413 MAX phase AlN$_3$Ti$_4$, gallium on the aluminum site, x_Ga = 25% | DFT (r2SCAN) | lattice constant a 2.985 Å | lattice constant c 23.36 Å | mean distance from the doped site to its 12 nearest neighbours 2.877 Å | change in volume per atom -0.230 %
SeTa$_2$ (P4/nmm), antimony on the tantalum site (13-fold site), x_Sb = 25% | r²SCAN+D3(BJ) | lattice constant a 3.453 Å | lattice constant c 9.798 Å | mean distance from the doped site to its 13 nearest neighbours 3.066 Å | change in volume per atom 3.948 %
Sn3GeSi6 (R3m), In substituting for Sn (site 2 of 3), 1 in 12 | DFT (r2SCAN) | lattice constant a 4.090 Å | lattice constant c 50.70 Å | mean distance from the doped site to its 4 nearest neighbours 2.556 Å | change in volume per atom -0.166 %
beta-diniobium carbide, arsenic on the niobium site, 1 out of 18 | DFT (r2SCAN) | lattice constant a 5.452 Å | lattice constant c 4.947 Å | mean distance from the doped site to its 3 nearest neighbours 2.447 Å | change in volume per atom 0.380 %
KS$_2$Tm (R-3m) | DFT (PBEsol) | lattice constant a 3.975 Å | lattice constant c 21.59 Å | density 4.590 g/cm³ | mean distance to the nearest neighbour 2.819 Å | shortest distance between two atoms 2.707 Å [measured: a = 3.997, c = 21.84 Å (α-NaFeO2 type, X-ray diffraction)]
AlPt$_3$ (P4/mbm), lead on the aluminum site, 1 out of 8 | DFT (PBEsol) | lattice constant a 5.511 Å | lattice constant c 7.814 Å | change in volume per atom 1.883 %
CdO (cadmium oxide) (Fm-3m), fluorine on the oxygen site, 1 out of 16 | DFT (r2SCAN) | lattice constant a 4.745 Å | mean distance from the doped site to its 6 nearest neighbours 2.450 Å | change in volume per atom 1.325 %
L12 AuCu3 (Pm-3m), Pb substituting for Au, 1 in 8 | DFT (r2SCAN) | lattice constant a 3.758 Å | mean distance from the doped site to its 12 nearest neighbours 2.717 Å | change in volume per atom 2.003 %
ilmenite NiTiO3 (R-3), Ta substituting for Ni, 1 in 8 | DFT (r2SCAN) (remark: not the ground state) | lattice constant a 5.047 Å | lattice constant c 13.88 Å | mean distance from the doped site to its 6 nearest neighbours 2.003 Å | change in volume per atom 1.997 %
Br$_6$CaIn$_2$Pb (R3) | DFT (r2SCAN) | lattice constant a 8.029 Å | lattice constant c 19.85 Å
cinnabar cadmium telluride, bismuth on the tellurium site, 1 out of 12 | DFT (PBEsol) | lattice constant a 4.558 Å | lattice constant c 10.18 Å | mean distance from the doped site to its 4 nearest neighbours 2.831 Å | change in volume per atom 0.527 %
AlCuNSr (P4/nmm) | DFT (r2SCAN) | lattice constant a 3.763 Å | lattice constant c 9.716 Å | density 4.638 g/cm³ | mean distance to the nearest neighbour 2.180 Å | mean distance from Al to its nearest neighbour 1.784 Å
VSn3S4Se4 (P2/m), Bi substituting for S (next to 3 Sn), 1 in 8 | r²SCAN+D3(BJ) | lattice constant a 6.383 Å | lattice constant b 3.762 Å | lattice constant c 12.19 Å | mean distance from the doped site to its 3 nearest neighbours 2.903 Å | change in volume per atom 3.660 %
AlGaN2 (P3m1) | DFT (r2SCAN) | lattice constant a 3.146 Å | lattice constant c 10.19 Å
Nb4ZnSi (P4/mcc), In substituting for Si, 1 in 4 | DFT (r2SCAN) | lattice constant a 6.272 Å | lattice constant c 5.164 Å | mean distance from the doped site to its 10 nearest neighbours 2.746 Å | change in volume per atom 2.624 %
AgInPdRh (F-43m) | DFT (r2SCAN) | lattice constant a 6.386 Å | density 11.02 g/cm³ | mean distance to the nearest neighbour 2.765 Å | shortest distance between two atoms 2.765 Å
Bi$_3$Mg$_4$ (I-43d), silver on the magnesium site, x_Ag = 6.25% | DFT (r2SCAN) | lattice constant a 9.033 Å | mean distance from the doped site to its 9 nearest neighbours 3.113 Å | change in volume per atom 1.263 %
Ba2LaTaO6 (R-3), Se substituting for O, 1 in 18 | hybrid DFT (HSE06) | lattice constant a 6.121 Å | lattice constant c 15.26 Å | mean distance from the doped site to its nearest neighbour 2.702 Å | change in volume per atom 4.676 %
Ag$_5$Mg$_6$Sn (Immm), arsenic on the tin site, 1 out of 4 | DFT (r2SCAN) (remark: doubtful: the k-mesh, or the interpolation on it, may be too coarse) | lattice constant a 4.685 Å | lattice constant b 6.753 Å | lattice constant c 14.16 Å
As$_3$Ga$_3$InSb (R3m), cadmium on the gallium site (site 1 of 3), 1 out of 12 | DFT (r2SCAN) | lattice constant a 4.147 Å | lattice constant c 41.66 Å | mean distance from the doped site to its 4 nearest neighbours 2.629 Å | change in volume per atom 0.635 %
stannite-type Cu$_2$HgSiTe$_4$, bismuth on the tellurium site, 1 out of 16 | DFT (r2SCAN) | lattice constant a 6.148 Å | lattice constant c 11.92 Å | mean distance from the doped site to its 4 nearest neighbours 2.687 Å | change in volume per atom 0.488 %
Ba3Nb2TiO9 (P-3m1) | DFT (r2SCAN) | lattice constant a 5.750 Å | lattice constant c 7.046 Å
Se$_2$TeZn$_3$ (I-4m2) | hybrid DFT (HSE06) | lattice constant a 4.144 Å | lattice constant c 17.50 Å | density 5.324 g/cm³ | mean distance to the nearest neighbour 2.513 Å | shortest distance between two atoms 2.490 Å
As$_3$GaIn$_5$P$_3$ (Pm), aluminum on the indium site (site 2 of 5), 1 out of 10 | DFT (r2SCAN) | lattice constant a 7.232 Å | lattice constant b 4.163 Å | lattice constant c 10.21 Å | mean distance from the doped site to its 4 nearest neighbours 2.444 Å | change in volume per atom -1.896 %